r2SCAN run on rhombohedral Tb7RhBr12 (#148) finished: max. principal κL (300 K, BTE, r2SCAN) = 0.58 W/m-K
r2SCAN run on DyZn (Pm-3m) finished: K0 = 65 GPa
r2SCAN run on Ta2O5 (Pmmn) finished: clamped-ion permittivity ε∞ computed with the r2SCAN functional = 4.68; vs observed: Ta2O5 (phase not stated): electronic permittivity = 4.84 (refractive index squared)
Boltzmann equation in r²SCAN+U+rVV10 run on trigonal Ge2Te3 (#162) (remark: without scattering by electrons) finished: lattice thermal conductivity along the least conductive direction at room temperature (BTE, r2SCAN+U) = 0.95 W/m-K, κL,max/κL,min at room temperature from the r²SCAN+U phonon BTE = 2.52, average κL at room temperature (r2SCAN+U+vdW) = 1.9 W/m-K
HSE06 run on monoclinic AgCuSe2 (#14) finished: computed smallest direct band-gap energy Eg,dir = 1.17 eV, computed SOC-corrected band gap = 0.80 eV
r2SCAN run on orthorhombic Ti3O3N2 (#63) finished: shear modulus = 92 GPa, E-modulus = 238 GPa
r2SCAN run on monoclinic HfZr2C2 (#12) finished: magnetic moment = 0.00 μB/atom
r2SCAN run on orthorhombic MgMnTiO4 (#74) finished: E_f = -2.80 eV atom⁻¹
r2SCAN run on SiPN3 (Pmn21) finished: E_f = -0.76 eV atom⁻¹
r²SCAN's bands fitted to HSE06's (with spin-orbit coupling) run on tetragonal Ag2HgSiTe4 (#82), temperature: 600, bands: hse06, carriers: holes, doping: 19 finished: Eg of the adopted band structure in HSE06 with spin-orbit interaction = 0.93 eV
r2SCAN run on (211) tetragonal Zr5Si3 surface (#140) finished: surface energy per unit area = 1.98 J/m2
r²SCAN, of the electrons alone, at long wavelengths run on SrZn2O3 (Immm) finished: birefringence = 0.042, refr. index = 2.037
HSE06 run on TlCuTiSe3 (P21/m) finished: computed smallest direct band-gap energy Eg,dir = 1.05 eV, ρ = 6.56 g/cm³, signed distance to the hull of all other phases (positive above) = 17 meV per atom
r2SCAN run on Hf3AlC4 (Pm-3m) finished: K0 = 226 GPa
r²SCAN, with independent particles run on ZrAs (Fm-3m) finished: film extinction coefficient at 365 nm = 1.86, refractive index n of the film at 365 nm = 2.69
r²SCAN+U run on orthorhombic In2Mo3O12 finished: magnetic moment = 0.00 μB/atom
r²SCAN's bands fitted to HSE06's (with spin-orbit coupling) run on monoclinic Cs3Bi7Se12 (#8) finished: Eg of the adopted band structure in HSE06 with spin-orbit interaction = 0.58 eV
Boltzmann equation in r²SCAN, with Au's mass set to 24.3 run on triclinic MgAuF5 (#2), temperature: 300, mass of: Au, mass: 24.3 finished: orientation-averaged phonon thermal conductivity at room temperature from the Boltzmann transport equation using r²SCAN and a modified mass for one element = 4.42 W/m-K, lattice thermal conductivity along the most conductive direction at room temperature (BTE, r2SCAN, atomic mass of one element changed) = 6.63 W/m-K, lattice thermal conductivity along the least conductive direction at room temperature (BTE, r2SCAN, one element's atomic mass modified) = 2.75 W/m-K, ratio of maximum to minimum directional lattice thermal conductivity at room temperature from the Boltzmann transport equation with r2SCAN and an altered atomic mass for one element = 2.41, mean phonon thermal conductivity of the isotopically pure crystal at room temperature from the Boltzmann transport equation in r2SCAN, with the mass of one element altered = 4.43 W/m-K, average frequency-normalised phonon broadening at room temperature from Boltzmann transport in r2SCAN with a modified mass for one element = 3.37 %
r²SCAN+rVV10 run on tetragonal PdPb2 (#140) finished: E_f = -0.23 eV atom⁻¹
r²SCAN+U run on orthorhombic NH4Cu(HSeO3)2Cl (#19) finished: E_f = -0.84 eV atom⁻¹
r2SCAN run on (110) tetragonal ordered CuIn0.5Al0.5S2 surface (#82) finished: surface energy per unit area = 0.58 J/m2
PBEsol run on tetragonal LiFeP (#129) finished: cell volume per atom = 12.9 Å^3/atom
r²SCAN+U run on monoclinic Y2W2O7 (#12) finished: computed Kane energy at the minimum direct band gap = 0.15 eV, computed offset of the absorption edge above Eg = 0.09 eV, optical anisotropy Δn (589 nm) = 0.464, refractive index at a wavelength of 589 nm = 2.37
r2SCAN run on Sc2MgSi2 (P4/mbm) finished: K0 = 91 GPa